Computed values

r2SCAN+SOC run on Ta2RuAl3 [P63/mmc, no. 194] finished: near-Fermi-level density of states (DOS, window half-width ≈ 0.4 eV) = 0.594 states/eV per atom
DFT (r2SCAN) run on Cd2Zn2Se3Te [R3m], (11-20) surface, 10.5 Å film finished: ionisation energy = 5.70 eV
SCAN+rVV10 run on scheelite-type LiBiF4, (101) facet, 9.6 Å film finished: ionisation energy = 7.30 eV
vdW-DF3-opt2 run on ZrPdAs [P31m, no. 157], neutral arsenic self-interstitial (As_i), 27-atom cell finished: near-Fermi-level density of states (DOS, window half-width ≈ 0.4 eV) = 0.485 states/eV per atom
DFT (PBEsol) run on Sc4PdAg3 [P4/mmm, no. 123] finished: near-Fermi-level density of states (DOS, window half-width ≈ 0.2 eV) = 0.837 states/eV per atom, polycrystalline shear modulus in the Voigt-Reuss-Hill approximation = 33.87 GPa, Hill-averaged Young's modulus = 91.22 GPa, elastic modulus C11 = 130.1 GPa, elastic modulus C12 = 83.68 GPa, elastic modulus C13 = 85.25 GPa
r2SCAN+SOC run on Ta2Nb4CN5 [C2/m, no. 12], (100) facet, 16.9 Å film finished: work function = 3.62 eV
hybrid DFT (HSE06) run on CoNi2Cu2Al5 [P4mm, no. 99], (110) facet, 4.1 Å film (remark: doubtful: it includes the strain energy of another functional's geometry) finished: surface energy σ = 1.44 J m⁻²
hybrid DFT (HSE06) run on Fe2B [I4/mcm], (100) surface, 7.5 Å film finished: calculated bandgap = 0.00 eV [lab value: bulk Fe2B (I4/mcm): band gap 0 eV (a metal, no gap)]